TiZnGa, (11-20)-cut slab, thickness ~8 Å, Pb replacing the outermost Ga atoms
functional: vdW-DF2
WF: 4.50 eV